Calculated properties

Compound, Space group, System, Functional, Remark, Result
"m-ZrO2 (001) slab in vacuum (P21/c, 6 cation layers)", -, "relaxed in-plane lattice parameters, as-cut surface areas, clean surfaces", r2SCAN+rVV10, "not checked against measurements; the film left that phase as it relaxed, and what it became depends on the search", "cation sublattice layer spacing L1–L2 (L1 at the surface, both faces averaged) 2.447 angstrom; cation sublattice layer spacing L2–L3 (L1 at the surface, both faces averaged) 2.867 angstrom; cation sublattice layer spacing L3–L4 (L1 at the surface, both faces averaged) 2.432 angstrom"
gaseous BCl2(acac), -, name: (acetylacetonato)dichloroborane, ωB97X-D3(BJ), -, net Hirshfeld charge on the B atom 0.14 e; least positive Hirshfeld charge at a single Cl center -0.20 e; most positive chlorine Hirshfeld atomic charge -0.17 e; acac ligand charge (Hirshfeld) 0.23 e
Ti, P63/mmc, "close-packed steps (A and B in turn) on the (0001) surface, unreconstructed, one layer high, from the vicinal (01-19) surface with terraces 11.3 Å wide, mean of two alternating steps", RPBE on rescaled PBEsol geometries, the same calculation in r2SCAN+rVV10 missed its lab check, energy to form one repeat length of step edge 199 meV; E_step per unit length 67.1 meV/Å
"Ne–Ag pair (neutral atoms, isolated)", -, "lowest-energy state found, with respect to the isolated atoms", scalar-relativistic MP2, not checked against measurements, interatomic potential energy U(r) at r = 1.1 Å 51.00 eV; interatomic potential energy U(r) at r = 1.2 Å 32.43 eV; interatomic potential energy U(r) at r = 1.3 Å 20.59 eV; interatomic potential energy U(r) at r = 1.4 Å 13.15 eV; interatomic potential energy U(r) at r = 1.5 Å 8.484 eV; interatomic potential energy U(r) at r = 1.6 Å 5.546 eV
a-Al2O3 with a surface OH coverage of 7.2 per nm², -, "Mo(C6H6)2 adsorbed on a full inhibitor layer of aniline (bound by aniline + OH* → C6H6N* + H2O; 4.5 per nm²), lateral cell area 1.11 nm², under 10 Pa of gas", transition-state theory on rev-vdW-DF2//r2SCAN+rVV10, not checked against measurements; a structure isn't fully relaxed; one patch of a glass that a learned potential made; the slab has a lower form; with estimated vibrations, "log10(equilibrium coverage) of the molecularly adsorbed species at 250 °C, as a fraction of sites and with reactions neglected -8.6"
bare Mo(110), -, "H2O adsorbed on a full inhibitor layer of aniline (bound by aniline → C6H6N* + ½ H2; 2.6 per nm²), 1.54 nm² cell, gas at 10 Pa", transition-state theory on rev-vdW-DF2//r2SCAN+rVV10, r2SCAN+rVV10 missed its lab check on layers' densities and losses, "log10(equilibrium coverage) of the molecularly adsorbed species at 250 °C, as a fraction of sites and with reactions neglected -7.8"
organosilicate glass (SiCOH) with CH2 as a quarter of its bridges (modelled as Si32C16O48H32), -, "one Kr atom, at one cell's lowest site, centred 2.96 Å from the nearest atom of the undisturbed glass, closest contact Kr to H 3.00 Å, at rest", r2SCAN+rVV10, the glass is a bond-switching model, rigid-host harmonic ω_max of the guest 40 cm-1; 2nd highest harmonic frequency of the guest (host atoms fixed) 30 cm-1
bare Cu(111) surface, -, "reaction RuCp2 → C10H9Ru* + H* (by C-H scission; RuCp2 = bis(cyclopentadienyl)ruthenium), lateral cell area: 0.88 nm²", optB88-vdW//r2SCAN+rVV10, not checked against measurements, "reaction energy from the separated reactants to the adsorbed products, with the surface annealed -0.27 eV"
Pt, Fm-3m, "H migration by the interstitial mechanism, no tunneling", r2SCAN + harmonic transition-state theory, "this method missed its lab check on activation energies; run without spin, though r2SCAN would give the crystal moments; rough, as the barrier is comparable to kT", deuterium-to-hydrogen diffusivity ratio at 100 °C 0.81; deuterium-to-hydrogen diffusivity ratio at 400 °C 0.76; deuterium-to-hydrogen diffusivity ratio at 800 °C 0.73
Si-terminated bare CoSi2(111) surface (outermost trilayer Si-Co-Si), -, "N atom (in C8H21N2Si; bonded to 2 C and Si, and to Si of the surface; one of 2 alike) of reacted SiH2(NEt2)2 (split into C8H21N2Si (on Co and Si) and H (on Co)), adsorbate coverage of 0.91 per nm²", RPBE ΔSCF on r2SCAN+rVV10 geometries, "its lab check passed, but had no case like this; other products may be lower", BE(N 1s) relative to the Fermi edge with single-line experimental calibration 399.37 eV
rutile cell of 16 TiO2 formula units with 2 Ti replaced with Al and 1 O atom removed, -, "lowest arrangement found, (110) film at 0% biaxial strain, space group Fmm2, the ideal rutile cell's axes a ≤ b, single domain at 0 K and fixed strain", r2SCAN+rVV10 with PBEsol's Born charges and ε∞, "this method missed its lab check; functionals disagree on whether it's polar; for one orientation of the dopants; the cell is polar, so this may be a frozen ferroelectric's response; r2SCAN+rVV10 missed a lab check of how strain shifts anatase's soft mode; undoped rutile TiO2 comes out much too soft", out-of-plane induced polarization at 1 MV/cm (softer sense) 10.03 μC/cm²; energy-storage density W at 1 MV/cm normal to the film in the softer sense 4.44 J/cm³
"SiCl adsorption on Si-terminated MnP-type RhSi(011), axes ordered b < a < c", -, -, rev-vdW-DF2, -, shortest adsorbate-to-substrate Si–Rh bond distance 2.41 angstrom; shortest Si_ads–Si_surf distance 2.51 angstrom; Si–Cl bond length in the adsorbate 2.09 angstrom
GaSb, F-43m, "brittle cleavage parallel to the (110) crystallographic plane, interlayer spacing 2.17 Å at the cut, mixed Ga/Sb termination on both faces", r2SCAN+rVV10 on r2SCAN geometries, not checked against measurements, "relaxed work of separation W_sep in the 1×1 surface cell (both surfaces combined) 1.364 J/m2; rigid decohesion energy (sum over both surfaces, no relaxation) 2.21 J/m2; maximum traction under rigid separation (estimated at the r2SCAN peak-traction opening) 13.0 GPa"
amorphous In-Ga-Zn oxide (In:Ga:Zn = 3:1:1), -, "O atom (bonded to 2 In and 1 Zn at 1.90 to 2.15 Å), defect-free, quenched sample 4", r2SCAN with semicore states, such values missed their lab check; a learned potential made the glass, ¹⁷O QCC (C_Q) 4.79 MHz
a Ge dangling bond (backed by three Ge) near the interface of GeO2 on Ge(001), -, "0.9 Å into the Ge from interface 1, total charge 0, reaction: Ge• + H2 → Ge-H + H", RPBE, one path at one site in one model; not checked against measurements, "initial-state energy on the reaction path, measured from the bare neutral dangling bond and isolated H2 0.36 eV; E_TS − E(DB⁰) − E(H2, gas) 2.07 eV; total-energy change from separated reactants to separated products 1.85 eV"
splitting of surface-bound Ta(CH3O)2N into surface-bound Ta(CH3O)N and CH3O on the nitrogen-terminated (10-11) face of the epsilon phase of TaN, -, -, RPBE//rev-vdW-DF2, an earlier saddle may be higher, reaction barrier measured from the adsorbed reactant 0.89 eV